Q: What does PBEsol give for ZrO2 in Pca21 (+2% biaxial strain in the (100) plane, other dimensions held) (remark: doubtful)?
A: The me* is 1.67 m_e.

Task: estimate the PBEsol result for ordered W0.5Mo0.5O3 in Cmm2 (uniaxial strain ε = -3% along [001]) (remark: doubtful).
Answer: me* 0.46 m_e

Task: estimate the PBEsol result for ordered Sc0.625Al0.375N in P-6m2.
Answer: me* 0.54 m_e

Task: estimate the optB88-vdW result for rorisite (CaFCl) in P4/nmm.
Answer: me* 0.71 m_e

Q: What does PBEsol give for ordered Al0.5Ga0.5P in P3m1?
A: The me* is 0.28 m_e.

Task: estimate the r2SCAN result for YBiAl2O6 (yttrium bismuth aluminum oxide) in I-42m.
Answer: me* 0.31 m_e

Task: estimate the PBE result for YGaN2 (yttrium gallium nitride) in R-3m.
Answer: me* 0.41 m_e

Q: What does PBE give for ordered Sn0.25Si0.75 in P-4m2 (+1% (110) biaxial strain) (remark: doubtful: the gap is so narrow that the bands may be inverted)?
A: The me* is 0.26 m_e.